Simulation summary

With rMGGAC, we obtain for Te-site Bi in PdTe in No. 160 (Bi doping level: 16.7%) a density of states within about 0.4 eV of the Fermi level of 0.363 states/eV per atom.

With r2SCAN+D3(BJ), we obtain for a neutral K-site vacancy (6-fold site) in K3NaP2O6F2 in No. 164 (periodic cell with 28 atoms) a largest spin moment on one atom of 0.121 μB.

With r2SCAN+SOC, we obtain for W substituting for Zr (site 1 of 2) in Zr3Ti2N5 in C2/m (1 in 15) a density of states within about 0.4 eV of the Fermi level of 0.377 states/eV per atom.

Calculations on Al-site As in PdAl in No. 198 (1 in every 16 substituted) with HISS yield a density of states within about 0.4 eV of the Fermi level of 0.142 states/eV per atom.

With HSE, we obtain for As-site Sn in Zn2Si2P3As in No. 5 (1 in every 4 substituted) (remark: doubtful: the moment doesn't fit the electron count, so bands are partly filled on this k-mesh) a calculated widest gap near the Fermi level of 0.718 eV, a calculated gap between filled and empty levels of 0.000 eV, a net spin moment of the cell of 0.500 μB and a largest spin moment on one atom of 0.150 μB.

With rev-vdW-DF2, we obtain for a neutral Zn-on-Mg antisite defect in Ca5MgZn2 in No. 69 (periodic cell with 32 atoms) a density of states within about 0.4 eV of the Fermi level of 0.976 states/eV per atom.

With LDA, we obtain for Si substituting for Be in wurtzite BeO in P63mc (1 in 24) (remark: doubtful: it includes the strain energy of another functional's geometry) a substitution energy of 7.11 eV.

With r²SCAN, we obtain for TlCu3Se2 in No. 12 a formation energy of -0.24 eV per atom.

Calculations on Hf4VC5 in No. 139 with r²SCAN yield a calculated band gap of 0.00 eV.

Calculations on Sr2NiRu3Ge4 in C222 with r²SCAN yield a formation energy of -0.55 eV per atom.

Calculations on Cu4ScInAl2Se8 in Amm2 with PET-MAD-S 1.6 (machine-learned potential) yield a formation energy of -0.80 eV per atom.

Calculations on the (010) facet of CaCuBi in No. 62 (6.9 Å thick layer) with HSE yield a calculated band gap of 0.42 eV.

Calculations on the (11-20) facet of Mg2Zn3STe4 in No. 160 (6.4 Å thick layer) with GGA-PBEsol yield an ionization energy of 5.35 eV.

With optPBE-vdW, we obtain for N-site Si in La4NS3Cl3 in No. 186 (1 in every 4 substituted) a calculated widest gap near the Fermi level of 1.278 eV and a calculated gap between filled and empty levels of 0.000 eV.

With r2SCAN+SOC, we obtain for Bi-site Sb in Pt5InBi in No. 123 (1 in every 4 substituted) a density of states within about 0.4 eV of the Fermi level of 0.342 states/eV per atom.

Calculations on the (010) facet of PtAu4Ag in No. 36 (14.8 Å thick layer) with HISS yield a work function of 5.01 eV.